Calculated properties

At the DFT (PBEsol) level, silver indium ditelluride (No. 115) shows a total energy with respect to the I-42d structure of 9.43 meV/atom.